Simulation summary

We ran BEEF-vdW on rev-vdW-DF2 geometries on an ordered monolayer of the phosphonic acid C8H19O3P (R-PO(OH)2 → RPO3H* + H*, R = octyl, H* on a surface anion) on clean monoclinic HfO₂(001) (remark: not checked against measurements; a small difference, which magnifies errors; at one density or more, protons moved, so the layer isn't quite the equation's product; at one density or more, includes a rearrangement of the surface) and found that its reaction energy per added molecule (on going from 2.53 to 3.79 per nm², negative if favourable) is -2.5 eV.

When an ordered monolayer of the silanetriol C12H12O3Si (O-H* + R-Si(OH)3 → O-Si(OH)2R* + H2O, R = biphenyl-4-yl) on hydroxylated α-Al2O3(0001), with 15.3 bridging OH per nm² is calculated with rev-vdW-DF2 (remark: not checked against measurements; the silanes aren't cross-linked; a small difference, which magnifies errors), the reaction energy per added molecule (on going from 3.41 to 5.11 per nm², negative if favourable) is 2.4 eV.

When an inhibitor layer of methanethiol (bound by MeSH → CH3S* + ½ H2) on bare Mo(110) (1.54 nm² cell) is calculated with rev-vdW-DF2//r2SCAN+rVV10 (remark: r2SCAN+rVV10 missed its lab check on layers' densities and losses; its electronic state is in doubt), the reaction energy per added molecule (from 5.2 to 6.5 per nm²) is -1.70 eV, the reaction energy per added molecule (from 6.5 to 7.2 per nm²) is -1.28 eV, the reaction energy per added molecule (from 7.2 to 7.8 per nm²) is -1.13 eV and the reaction energy per added molecule (from 7.8 to 8.5 per nm²) is 0.05 eV.

When an inhibitor layer of 1,3-dimethylimidazol-2-ylidene (bound by IMe → C5H7N2* + ½ H2) on pristine W(110) (in-plane cell area 1.48 nm²) is calculated with r2SCAN+rVV10 (remark: this method missed its lab check on layers' densities and losses; the full layer is bonded otherwise than a lone molecule), the reaction energy per added molecule (from 2.7 to 3.4 per nm²) is -1.81 eV and the reaction energy per added molecule (from 3.4 to 4 per nm²) is -1.17 eV.

When an inhibitor layer of butylsilane (bound by SiH3(nBu) → SiC4H11* + ½ H2) on pristine Cu(111) (in-plane cell area 1.48 nm²) is calculated with r2SCAN+rVV10 (remark: this method missed its lab check on layers' densities and losses), the reaction energy per added molecule (from 0 to 0.7 per nm²) is -1.20 eV, the reaction energy per added molecule (from 0.7 to 1.3 per nm²) is -1.17 eV, the reaction energy per added molecule (from 1.3 to 2 per nm²) is -1.29 eV, the reaction energy per added molecule (from 2 to 2.7 per nm²) is -1.09 eV, the reaction energy per added molecule (from 2.7 to 3.4 per nm²) is -0.82 eV and the reaction energy per added molecule (from 3.4 to 4 per nm²) is -1.25 eV.

When an inhibitor layer of butylamine (bound by BuNH2 → C4H10N* + ½ H2) on clean TiN(100) surface (in-plane cell area 1.78 nm²) is calculated with r2SCAN+rVV10 (remark: this method missed its lab check on layers' densities and losses), the reaction energy per added molecule (from 0 to 0.6 per nm²) is -0.93 eV, the reaction energy per added molecule (from 0.6 to 1.1 per nm²) is -0.94 eV, the reaction energy per added molecule (from 1.1 to 1.7 per nm²) is -1.12 eV, the reaction energy per added molecule (from 1.7 to 2.2 per nm²) is -1.04 eV, the reaction energy per added molecule (from 2.2 to 3.4 per nm²) is -0.96 eV and the reaction energy per added molecule (from 3.4 to 3.9 per nm²) is -0.94 eV.

We ran rev-vdW-DF2 on an ordered monolayer of the phosphonic acid C10H6F17O3P (R-PO(OH)2 → RPO3H* + H*, R = 1H,1H,2H,2H-perfluorodecyl, H* on a surface anion) on bare Cu2O(111) (remark: not checked against measurements; a non-stoichiometric surface may be more stable; a small difference, which magnifies errors; at one density or more, a proton has passed between the heads, so the equation gives their average form; at one density or more, includes a rearrangement of the surface; at one density or more, protons moved, so the layer isn't quite the equation's product) and found that its reaction energy per added molecule (on going from 1.61 to 2.15 per nm², negative if favourable) is -3.3 eV.

We ran BEEF-vdW on rev-vdW-DF2 geometries on an ordered monolayer of the phosphonic acid C10H6F17O3P (R-PO(OH)2 → RPO3* + H2, R = 1H,1H,2H,2H-perfluorodecyl) on clean ruthenium (0001) surface (remark: not checked against measurements; a small difference, which magnifies errors) and found that its reaction energy per added molecule (on going from 2.27 to 2.65 per nm², negative if favourable) is -3.4 eV and its reaction energy per added molecule (on going from 2.65 to 3.17 per nm², negative if favourable) is -2.6 eV.

We ran rev-vdW-DF2//r2SCAN+rVV10 on an inhibitor layer of methanesulfonic acid (bound by MeSO3H + OH* → CH3SO3* + H2O) on amorphous SiO₂ with 4.1 OH per 100 Å² of surface (in-plane cell area 1.45 nm²) (remark: r2SCAN+rVV10 missed its lab check on layers' densities and losses; one patch of a glass that a learned potential made; the slab has a lower form) and found that its reaction energy per added molecule (from 0 to 0.7 per nm²) is -0.40 eV, its reaction energy per added molecule (from 0.7 to 1.4 per nm²) is -0.10 eV, its reaction energy per added molecule (from 1.4 to 2.1 per nm²) is -0.11 eV, its reaction energy per added molecule (from 2.1 to 2.8 per nm²) is -0.02 eV, its reaction energy per added molecule (from 2.8 to 3.4 per nm²) is -0.05 eV and its reaction energy per added molecule (from 3.4 to 4.1 per nm²) is 0.74 eV.

We ran HSE06-D3(BJ)//r2SCAN+rVV10 on an inhibitor layer of CF3COOH (bound by CF3COOH + NH2* → C2O2F3* + NH3) on amorphous Si₃N₄, surface groups: 4.3 NH₂/nm² + 4.3 NH/nm² (in-plane cell area 1.16 nm²) (remark: r2SCAN+rVV10 missed its lab check on layers' densities and losses; one patch of a glass that a learned potential made; the slab has a lower form) and found that its reaction energy per added molecule (from 0 to 0.9 per nm²) is -0.91 eV, its reaction energy per added molecule (from 0.9 to 1.7 per nm²) is -0.58 eV, its reaction energy per added molecule (from 1.7 to 2.6 per nm²) is -0.50 eV, its reaction energy per added molecule (from 2.6 to 3.4 per nm²) is -0.22 eV and its reaction energy per added molecule (from 3.4 to 4.3 per nm²) is 0.06 eV.

When an inhibitor layer of butylphosphonic acid (bound by BuPO3H2 + OH* → PC4H10O3* + H2O) on amorphous WO3 with 4.1 OH per nm² (a model of tungsten's native oxide) (1.46 nm² cell) is calculated with ωB97M-V//r2SCAN+rVV10 (remark: r2SCAN+rVV10 missed its lab check on layers' densities and losses; one more molecule would fit; one patch of a glass that a learned potential made), the reaction energy per added molecule (from 0.7 to 1.4 per nm²) is -1.11 eV and the reaction energy per added molecule (from 1.4 to 2 per nm²) is -0.70 eV.

We ran RPBE//r2SCAN+rVV10 on an inhibitor layer of butylphosphonic acid (bound by BuPO3H2 → PC4H10O3* + H*) on clean C54-TiSi₂(001) surface (in-plane cell area 1.57 nm²) (remark: r2SCAN+rVV10 missed its lab check on layers' densities and losses; sensitive to the site; the slab has a lower form) and found that its reaction energy per added molecule (from 0 to 0.6 per nm²) is -1.73 eV, its reaction energy per added molecule (from 0.6 to 1.3 per nm²) is -1.54 eV, its reaction energy per added molecule (from 1.3 to 1.9 per nm²) is -1.39 eV, its reaction energy per added molecule (from 1.9 to 2.6 per nm²) is -1.00 eV, its reaction energy per added molecule (from 2.6 to 3.2 per nm²) is -1.87 eV and its reaction energy per added molecule (from 3.2 to 3.8 per nm²) is 0.35 eV.